Calculated properties

Experimentally, Cu (Fm-3m) has a bulk modulus of 140 GPa (cold-drawn). 4H-Cu (P63/mmc) was studied in r²SCAN, where its bulk modulus equals 161 GPa.
Within r²SCAN, delafossite PtCoO$_{2}$ is found to have a bulk modulus of 265 GPa.
GeSbS$_{3}$ (R-3, rhombohedral) was studied in SevenNet-l3i5+D3(BJ) (machine-learned potential), where its bulk modulus equals 31 GPa.
Within HSE06, NiIn$_{2}$ (Fm-3m, cubic) is found to have a bulk modulus of 90 GPa.
Fe5S4 (I4/m) was studied in PBEsol, where its bulk modulus equals 158 GPa.
Hg$_{2}$Zn$_{3}$S$_{4}$Se (R3m, rhombohedral) was studied in Stillinger-Weber (force field), where its bulk modulus equals 80 GPa.
Within HISS, Cs$_{2}$CaMgAs$_{2}$ (P-4m2, tetragonal) is found to have a bulk modulus of 22 GPa.
MgZn$_{2}$Cd$_{2}$Te$_{5}$ (P1, triclinic) was studied in r²SCAN, where its bulk modulus equals 43 GPa.
Li3NbSe3Te (R3m) was studied in PBEsol, where its bulk modulus equals 9 GPa.
SrMgZn (P4/nmm) was studied in PBEsol, where its bulk modulus equals 31 GPa.
SrLi$_{2}$S$_{2}$ (P-3m1, trigonal) was studied in LDA, where its bulk modulus equals 51 GPa.
Ba4Zn (I4/m) was studied in PET-OMAD-S (machine-learned potential), where its bulk modulus equals 10 GPa.